orthorhombic Pu(HF$_{2}$)F$_{2}$ in #63 by r²SCAN → d$_{NN}$(H–F) 1.12 Å, d$_{NN}$(Pu–F) 2.29 Å
TiTaMoAl in P4mm by r²SCAN → d$_{NN}$(Ti–Mo) 2.73 Å, d$_{NN}$(Ta–Mo) 2.74 Å, d$_{NN}$(Ti–Al) 2.80 Å
tetragonal ordered GaSb$_{0.75}$As$_{0.25}$ in #121 by r²SCAN+rVV10 → d$_{NN}$(Ga–As) 2.47 Å, d$_{NN}$(Ga–Sb) 2.63 Å
monoclinic ordered Rb$_{0.5}$Li$_{1.5}$S in #12 by r²SCAN → d$_{NN}$(Li–S) 2.28 Å, d$_{NN}$(Rb–S) 3.43 Å
monoclinic BaAu$_{9}$Zn$_{3}$ in #12 by r²SCAN → d$_{NN}$(Au–Zn) 2.61 Å, d$_{NN}$(Ba–Au) 3.29 Å
cubic K$_{2}$BiPuO$_{6}$ in #225 by r²SCAN → d$_{NN}$(Pu–O) 2.01 Å, d$_{NN}$(Bi–O) 2.29 Å, d$_{NN}$(K–O) 3.05 Å
tetragonal Sr$_{2}$Ag$_{3}$AuGa$_{4}$ in #115 by r²SCAN → d$_{NN}$(Ag–Ga) 2.62 Å, d$_{NN}$(Au–Ga) 2.62 Å, d$_{NN}$(Sr–Ag) 3.41 Å
monoclinic KInP$_{2}$S$_{7}$ in #5 by r²SCAN+rVV10 → d$_{NN}$(P–S) 2.01 Å, d$_{NN}$(In–S) 2.60 Å, d$_{NN}$(K–S) 3.36 Å
K6PbO5 in I4mm by r²SCAN → d$_{NN}$(Pb–O) 2.12 Å, d$_{NN}$(K–O) 2.53 Å
tetragonal Mg$_{12}$In$_{3}$Sn in #123 by r²SCAN → d$_{NN}$(Mg–In) 3.15 Å, first-neighbor distance r(Mg–Mg) 3.15 Å, d$_{NN}$(Mg–Sn) 3.15 Å
rhombohedral ordered Cs$_{0.5}$K$_{0.5}$NiCl$_{4}$ in #148 by r²SCAN+U+rVV10 → d$_{NN}$(Ni–Cl) 2.15 Å, d$_{NN}$(K–Cl) 3.12 Å, d$_{NN}$(Cs–Cl) 3.54 Å
La2MnInS5 in Cmc21 by r²SCAN → d$_{NN}$(Mn–S) 2.35 Å, d$_{NN}$(In–S) 2.75 Å, d$_{NN}$(La–S) 2.93 Å